Ba2ZrTiO6 [Fm-3m] by GGA-PBEsol => alloy formation enthalpy from the Pm-3m parent compounds BaTiO3 and BaZrO3 -3.712 meV/atom